Calculations on 3C-SiC(110) covered by Cr with r2SCAN with HSE06 band edges (remark: this method failed its lab check) yield a ΦBn of 0.45 eV and a ΦBp of 1.77 eV. Experiment gives Cr on SiC (6H) a Schottky barrier for electrons of 1.15 eV (ex-situ measurement).

With r2SCAN+rVV10 with HSE06 band edges, we obtain for Co(0001) on LaOCl(001) (matlockite structure) a ΦBn of 1.68 eV.

With r2SCAN with HSE06 band edges, we obtain for GaAs(110) covered by HfSi (remark: this method failed a lab check: a barrier's change between two contacts on one III–V crystal; this method failed a lab check: a barrier's change between two nitrides or other such compounds on Si or Ge) a ΦBn of 0.36 eV and a ΦBp of 0.87 eV.

With r2SCAN with HSE06 band edges, we obtain for Pd on AlAs(001) (remark: this method failed a lab check: a barrier's change between two contacts on one III–V crystal; this method failed a lab check: a barrier's change between two nitrides or other such compounds on Si or Ge) a ΦBn of 0.97 eV and a ΦBp of 1.02 eV. As measured, Pd on AlAs has a Schottky barrier for electrons of 1 eV (300 K, n-type, highest reported value).

Calculations on cubic LaTe(100) on top of SiO₂(001) (P4₁2₁2) with r2SCAN+rVV10 with HSE06 band edges (remark: this method failed a lab check: a barrier's change between two metals on one substrate) yield a ΦBn of 1.64 eV and a ΦBp of 5.92 eV.

Calculations on monolayer ZrNCl on Ni(110) with r2SCAN+rVV10 with HSE06 band edges (remark: this method failed a lab check: a barrier's change between two contacts, against spectra) yield a ΦBn of 0.001 eV and a ΦBp of 2.881 eV.

Calculations on cubic CoSi(110) on top of orthorhombic Ca₂Ge(011) with r2SCAN+rVV10 with HSE06 band edges (remark: this method failed a lab check: a barrier's change between two metals on one substrate) yield a ΦBn of 0.71 eV and a ΦBp of -0.02 eV.

Calculations on rhombohedral B₁₃C₂(0001) on top of perovskite GdScO₃(110) with r2SCAN+rVV10 with HSE06 band edges (remark: this method failed a lab check: a barrier's change between two metals on one substrate; 4f levels left out) yield a ΦBn of 3.00 eV and a ΦBp of 3.29 eV.

Calculations on 1L TiS₃ contacted by Ca₂N with r2SCAN+rVV10 with HSE06 band edges (remark: the sheet didn't stay whole; this method failed a lab check: a barrier's change between two contacts, against spectra) yield a ΦBn of 0.197 eV and a ΦBp of 0.918 eV.

Calculations on Si(111) covered by CaGe₂ with r2SCAN with HSE06 band edges yield a ΦBn of 0.20 eV and a ΦBp of 0.92 eV.

With r2SCAN+rVV10 with HSE06 band edges, we obtain for the Al(111)/rock salt-type NaF(110) interface a ΦBn of 1.78 eV.

With r2SCAN+rVV10 with HSE06 band edges, we obtain for cubic RuAl(100) on top of tetragonal LaCuOS(001) (remark: this method failed a lab check: a barrier's change between two metals on one substrate) a ΦBn of 1.43 eV and a ΦBp of 1.42 eV.

With r2SCAN+rVV10 with HSE06 band edges, we obtain for the Ta(110)/zinc blende-type BAs(110) interface a ΦBn of 1.37 eV.

With r2SCAN+rVV10 with HSE06 band edges, we obtain for trigonal ZrTe₂(0001) on top of half-Heusler LiZnP(110) (remark: this method failed a lab check: a barrier's change between two metals on one substrate) a ΦBn of 1.69 eV and a ΦBp of 0.16 eV.

Calculations on 1L SnSe₂ contacted by Tl(0001) with r2SCAN+rVV10 with HSE06 band edges (remark: this method failed a lab check: a barrier's change between two contacts, against spectra) yield a ΦBn of 0.048 eV and a ΦBp of 1.387 eV.

With HSE06, we obtain for Al(001)/Ge(001) interface with Si on the Ge site (incorporated dose: 1.55x10^14 at/cm2) (remark: an idealized interface; the same calculation in r2SCAN failed its lab check) a Schottky barrier height for electrons of 0.41 eV and a hole Schottky barrier height of 0.34 eV.

Calculations on V2B3 on AlSb(110) with r2SCAN with HSE06 band edges (remark: this method failed its lab check) yield a ΦBn of 0.91 eV and a ΦBp of 0.66 eV.

Calculations on Fm-3m Pd(110) on P212121 Ag2GeO3(001) with r2SCAN+rVV10 with HSE06 band edges (remark: this method failed a lab check: a barrier's change between two metals on one substrate) yield a ΦBn of 0.39 eV and a ΦBp of 0.85 eV.

Calculations on Ge(110) covered by TiN with r2SCAN with HSE06 band edges (remark: this method failed its lab check) yield a ΦBn of 0.72 eV and a ΦBp of -0.07 eV. In experiments on TiN on Ge, the Schottky barrier for electrons is 0.18 eV (n-type, sputtered, annealed at 350 C, 1 nm Ti-Ge-N interlayer) and the Schottky barrier for holes is 0.5 eV (p-type, sputtered, annealed at 350 C, 1 nm Ti-Ge-N interlayer).

Calculations on oP₁₀-CrB₄(001) on top of cubic CdSe(110) with r2SCAN+rVV10 with HSE06 band edges (remark: this method failed a lab check: a barrier's change between two metals on one substrate) yield a ΦBn of -0.18 eV and a ΦBp of 1.57 eV.

Calculations on an amorphous Sc₀.₈Ti₀.₂O₁.₆/1L MoTe₂ stack with r2SCAN with hybrid band edges (remark: a learned potential made the glass; this method failed its lab check) yield an Ec(Sc₀.₈Ti₀.₂O₁.₆) - Ec(MoTe₂) of 1.761 eV and an Ev(MoTe₂) - Ev(Sc₀.₈Ti₀.₂O₁.₆) of 2.401 eV.

With r2SCAN+rVV10 with HSE06 band edges, we obtain for cubic RhSi(110) on top of tetragonal InGaAs₂(112) [zincblende (110)] (remark: this method failed a lab check: a barrier's change between two metals on one substrate) a ΦBn of 0.07 eV and a ΦBp of 0.49 eV.

Calculations on cubic TmMg(110) on top of tetragonal FeGa₃(101) with r2SCAN+rVV10 with HSE06 band edges (remark: this method failed a lab check: a barrier's change between two metals on one substrate; 4f levels left out) yield a ΦBn of 0.38 eV and a ΦBp of 0.54 eV.

Calculations on P-6m2 WN(10-12) on Pm-3m SrTiO3(100) with r2SCAN+rVV10 with HSE06 band edges (remark: this method failed a lab check: a barrier's change between two metals on one substrate) yield a ΦBn of 0.36 eV and a ΦBp of 2.97 eV.

Calculations on tetragonal MoO₂(100) on top of thortveitite-type Lu₂Si₂O₇(110) with r2SCAN+rVV10 with HSE06 band edges (remark: this method failed a lab check: a barrier's change between two metals on one substrate) yield a ΦBn of 3.41 eV and a ΦBp of 3.31 eV.

Calculations on hexagonal TaSi₂(101̄0) on top of cubic SrSe(100) with r2SCAN+rVV10 with HSE06 band edges (remark: this method failed a lab check: a barrier's change between two metals on one substrate) yield a ΦBn of 0.61 eV and a ΦBp of 2.33 eV.

Calculations on fluorite-type PtIn₂(111) on top of rhombohedral MgTiO₃(0001) with r2SCAN+rVV10 with HSE06 band edges (remark: this method failed a lab check: a barrier's change between two metals on one substrate) yield a ΦBn of 1.04 eV and a ΦBp of 4.23 eV.

Calculations on Fm-3m ErAs(100) on R-3m RbHoS2(0001) with r2SCAN+rVV10 with HSE06 band edges (remark: this method failed a lab check: a barrier's change between two metals on one substrate; 4f levels left out) yield a ΦBn of 2.86 eV and a ΦBp of 0.30 eV.

With r2SCAN with HSE06 band edges, we obtain for ZnO(0001) covered by TiOs (remark: this method failed its lab check) a ΦBn of -0.68 eV and a ΦBp of 3.18 eV.

With r2SCAN with HSE06 band edges, we obtain for AlN(0001̄) covered by VSb₂ (remark: this method failed its lab check) a ΦBn of 2.93 eV and a ΦBp of 2.68 eV.

Calculations on α-Ga₂O₃(112̄0) covered by PdCu₃ with r2SCAN with HSE06 band edges (remark: this method failed its lab check) yield a ΦBn of 1.58 eV and a ΦBp of 3.05 eV.

Calculations on CdSe(101̄0) covered by VRh with r2SCAN with HSE06 band edges (remark: this method failed its lab check) yield a ΦBn of -0.06 eV and a ΦBp of 1.47 eV.